Computed values

Ge₇C (Cm) by MS2 -> DOS within ~0.4 eV of EF 0.084 states/eV per atom
Ti₅Ge₃ (P6₃/mcm), neutral interstitial nitrogen (Nᵢ), 32-atom cell by r²SCAN -> DOS within ~0.4 eV of EF 0.649 states/eV per atom
CrVAs₂ (Pmc2₁), phosphorus replacing arsenic (P_As) (next to 2 As, 2 Cr and 4 V), 12.5% P by GGA-PBEsol -> DOS within ~0.4 eV of EF 0.794 states/eV per atom
4H-silver, substitutional platinum (Pt_Ag) (site 2 of 2), 25% Pt by GGA-PBE -> DOS within ~0.4 eV of EF 0.357 states/eV per atom
tantalum disulfide, chlorine replacing sulfur (Cl_S) in a sheet, 1 in 24 by r²SCAN -> DOS within ~0.4 eV of EF 0.317 states/eV per atom
Ga₂In₃AsSb₄ (R3m) by r²SCAN -> DOS within ~0.4 eV of EF 0.059 states/eV per atom
Sn₃SiGe₂ (Imm2), arsenic replacing germanium (As_Ge) (next to 2 Ge and 2 Sn), 25% As by DFT-LDA -> DOS within ~0.4 eV of EF 0.221 states/eV per atom
AlGaNAs (P3m1) by GGA-PBE -> DOS within ~0.4 eV of EF 0.136 states/eV per atom
TiTaSi4 (P21/m) by DFT-LDA -> DOS within ~0.4 eV of EF 0.426 states/eV per atom
Hf3ZrN4 (Pmmm), C substituting for N (site 1 of 3), 25% C by rSCAN -> DOS within ~0.4 eV of EF 0.269 states/eV per atom
rock-salt vanadium carbide by optB88-vdW -> DOS within ~0.4 eV of EF 0.575 states/eV per atom
CSi9 (I-4m2), neutral Si vacancy (site 5 of 5), 50-atom cell by GGA-PBE -> DOS within ~0.4 eV of EF 0.061 states/eV per atom
Al₅Ti₃ (Pmmm), lead replacing aluminum (Pb_Al) (site 1 of 4), 1 in 20 by GGA-PBEsol -> DOS within ~0.4 eV of EF 0.590 states/eV per atom
NbTiSi₄ (Amm2), neutral niobium-on-titanium antisite defect (Nb_Ti), 30-atom cell by GGA-PBEsol -> DOS within ~0.4 eV of EF 0.413 states/eV per atom
CrMo₃CN₃ (P3m1), oxygen replacing carbon (O_C), 1 in 4 by GGA-PBEsol -> DOS within ~0.4 eV of EF 0.483 states/eV per atom
Mo₅B₂Si (Fmmm), carbon replacing boron (C_B), 1 in 8 by DFT-LDA -> DOS within ~0.4 eV of EF 0.610 states/eV per atom
NbTiCa₂O₆ (P4/mmm) by GGA-PBE -> DOS within ~0.4 eV of EF 0.202 states/eV per atom
VTiZrN₃ (P3m1), neutral vacancy on the nitrogen sublattice (v_N) (next to 3 V and 3 Zr), 24-atom cell by DFT-LDA -> DOS within ~0.4 eV of EF 0.496 states/eV per atom
ZnMn (Pm3̄m), neutral manganese-on-zinc antisite defect (Mn_Zn), 32-atom cell by WC -> DOS within ~0.4 eV of EF 0.664 states/eV per atom, spin polarization near the Fermi level -17.32 %, total spin moment ms of the cell 45.92 μ_B, largest on-site spin moment 2.885 μ_B
TiNbCN (P4/mmm) by rev-vdW-DF2 -> DOS within ~0.4 eV of EF 0.404 states/eV per atom
MoW₃Si₈ (P2/m) by SCAN -> DOS within ~0.4 eV of EF 0.090 states/eV per atom
YC₆ (P6₃/mmc), neutral native carbon interstitial (Cᵢ), 42-atom cell by GGA-PBEsol -> DOS within ~0.4 eV of EF 0.202 states/eV per atom
Co₂RuTa (P4/mmm), palladium replacing ruthenium (Pd_Ru), 12.5% Pd by GGA-PBEsol -> DOS within ~0.4 eV of EF 1.070 states/eV per atom
Pd₃PtGe₂Si₂ (Pm) by SCAN -> DOS within ~0.4 eV of EF 0.249 states/eV per atom
Sn9Si7 (Cmm2), B substituting for Si (site 4 of 4), 7.14% B by GGA-PBEsol -> DOS within ~0.4 eV of EF 0.124 states/eV per atom
MoIn (Pm3̄m) by r²SCAN -> DOS within ~0.4 eV of EF 1.101 states/eV per atom, Voigt–Reuss–Hill shear modulus 47.14 GPa, E_Hill 128.8 GPa, ΔE_mix vs. Im3̄m Mo and Im3̄m In 561.7 meV per atom
MoWSi₄ (Cmme), germanium replacing silicon (Ge_Si) (next to 1 Mo, 5 Si and 4 W), 12.5% Ge by WC -> DOS within ~0.4 eV of EF 0.138 states/eV per atom
AuSrSi₃ (I4mm), neutral vacancy on the silicon sublattice (V_Si) (5-fold site), 25-atom cell by GGA-PBEsol -> DOS within ~0.4 eV of EF 0.279 states/eV per atom
Ta₂HfC₃ (P2/m), silicon replacing carbon (Si_C) (site 2 of 4), 16.7% Si by GGA-PBEsol -> DOS within ~0.4 eV of EF 0.303 states/eV per atom
Si₂CGe (R3m) by GGA-PBE -> DOS within ~0.4 eV of EF 0.105 states/eV per atom
iron chromite (Fd3̄m), neutral vacancy on the iron sublattice (V_Fe), 28-atom cell by r²SCAN (remark: doubtful) -> DOS within ~0.4 eV of EF 0.179 states/eV per atom, spin polarization near the Fermi level 100 %
Nb₂CN (P3m1), neutral interstitial hydrogen (Hᵢ), 36-atom cell by GGA-PBE -> DOS within ~0.4 eV of EF 0.581 states/eV per atom